## FeNiCu2 (P4mm, no. 99)
GGA-PBEsol results
E_form: 0.04 eV atom⁻¹

## Ca2Mg5Y (I4/mmm, no. 139)
DFT-LDA results
remark: doubtful: it includes the strain energy of another functional's geometry
E_form: -0.09 eV atom⁻¹

## YSI (Pmmn), sheet, 1 layer
DFT-LDA results
remark: doubtful: it includes the strain energy of another functional's geometry
E_form: -2.12 eV atom⁻¹

## SrCaTi2O6 (I-42m, no. 121)
DFT-LDA results
remark: doubtful: it includes the strain energy of another functional's geometry
E_form: -3.56 eV atom⁻¹

## Co3Cu (P-6m2, no. 187)
HSE results
E_form: -0.02 eV atom⁻¹

## Cs2TlMnCl6 (Fm-3m, no. 225)
GGA-PBEsol results
E_form: -1.48 eV atom⁻¹

## NbSnTeS2Se (Cm, no. 8)
rVV10 results
E_form: -0.55 eV atom⁻¹

## Sc4Ag2ZnCd (C2/m, no. 12)
r²SCAN results
E_form: -0.32 eV atom⁻¹

## NiSi (Pmmn, no. 59)
r²SCAN results
E_form: -0.42 eV atom⁻¹
measured: NiSi (Pnma): formation enthalpy = -89.6 kJ/mol (298 K)

## ZrRhAs (P-62m, no. 189)
HSE results
remark: doubtful: it includes the strain energy of another functional's geometry
E_form: -1.26 eV atom⁻¹

## Ba3SrSe3Te (Pmmm, no. 47)
MACE-MPA-0 (machine-learned potential) results
E_form: -1.97 eV atom⁻¹

## Fe3GaAl2 (P4/mmm, no. 123)
GGA-PBEsol results
E_form: -0.28 eV atom⁻¹

## ZnSnO3 (R3m, no. 160)
r²SCAN+D3(BJ) results
E_form: -1.63 eV atom⁻¹

## Ba2Sb2AsP3 (P1, no. 1)
HSE results
remark: doubtful: it includes the strain energy of another functional's geometry
E_form: -0.68 eV atom⁻¹

## Mn3Ru2CoAs3 (Amm2, no. 38)
GGA-PBEsol results
E_form: -0.19 eV atom⁻¹

## LaYCu2Hf4N8 (Amm2)
SOGGA results
E_form: -1.50 eV atom⁻¹

## KMo2O2Cl7 (C2/c)
HSE results
E_form: -1.45 eV atom⁻¹

## Rh3Co7 (Amm2, no. 38)
GAM results
remark: doubtful: it includes the strain energy of another functional's geometry
E_form: 0.02 eV atom⁻¹

## SnHg3Se4 (I-42m)
GGA-PBEsol results
E_form: -0.17 eV atom⁻¹

## MgCu5 (C2/m, no. 12)
r²SCAN results
E_form: -0.01 eV atom⁻¹

## Cd3S2Te (C2/c, no. 15)
LAK results
remark: doubtful: it includes the strain energy of another functional's geometry
E_form: -0.61 eV atom⁻¹

## Y4SiPSe2 (P2/m, no. 10)
PET-OMat-S (machine-learned potential) results
E_form: -1.59 eV atom⁻¹

## Co3Pt4Ni2 (C2/m, no. 12)
GGA-PBEsol results
E_form: -0.07 eV atom⁻¹

## Cs2AgAuCl5F (Fmm2, no. 42)
r²SCAN results
E_form: -1.42 eV atom⁻¹

## Pd7SnGe2 (I4/mmm, no. 139)
GGA-PBEsol results
E_form: -0.52 eV atom⁻¹

## V3Mo2Rh (P4/mmm, no. 123)
DFT-LDA results
remark: doubtful: it includes the strain energy of another functional's geometry
E_form: -0.19 eV atom⁻¹

## BaPd4B (Pnma, no. 62)
r²SCAN results
E_form: -0.53 eV atom⁻¹

## Ga3BN2P2 (P3m1)
HSE results
remark: doubtful: it includes the strain energy of another functional's geometry
E_form: -0.28 eV atom⁻¹

## CoIn4 (Pm-3m, no. 221)
rVV10 results
E_form: 0.07 eV atom⁻¹

## BaCa3Se4 (Imma, no. 74)
HSE results
E_form: -2.17 eV atom⁻¹

## TaH2 (Fm-3m)
GGA-PBEsol results
E_form: -0.21 eV atom⁻¹

## Sr6NiPt (P312, no. 149)
GGA-PBEsol results
E_form: -0.24 eV atom⁻¹